crystal; space group; case; functional; remark; isotropic ⁷³Ge hyperfine coupling a [MHz]; axial ⁷³Ge hyperfine coupling b (A∥ = a + 2b) [MHz]
diamond-cubic Ge; Fd-3m; interstitial Fe, at the measured lattice, charge +1, spin 3/2, about C3v symmetry, nucleus: Ge with 4 Ge at 2.44 to 2.49 Å and 1 Fe at 2.92 Å, 2.92 Å from the atom with the most spin, mean of 3 alike; r2SCAN on HSE06 geometries; the isotropic part lacks core polarization; -3.18; 0.24
zinc-blende SiGe; -; O_i-P_Ge, an ordered alloy, charge 0, spin 1/2, about Cs symmetry, nucleus: Ge with 4 Si at 2.40 to 2.41 Å, 7.86 Å from the atom with the most spin, mean of 4 alike; r2SCAN on HSE06 geometries; "this charge is never the stable one; probably depends on the cell's size; sensitive to the k-mesh; rough, as it's sensitive to the k-mesh; the isotropic part lacks core polarization"; -12.0; -0.25
rutile germanium oxide; -; point defect Ru_Ge, charge +1, spin 3/2, about D2h symmetry, nucleus: Ge with 6 O at 1.85 to 1.91 Å, 2.93 Å from the atom with the most spin, mean of 2 alike; PBEsol on HSE06 geometries; "not a gapped ground state in this method; the isotropic part lacks core polarization"; -8.64; -0.40